Simulation summary

Formula	Theory	Remark	Work of separation [J m⁻²]
film of rhombohedral Pt₂Te₃(0001) on rhombohedral Bi₂Se₃(0001)	r²SCAN+rVV10	this method failed a lab check: work of separation	0.390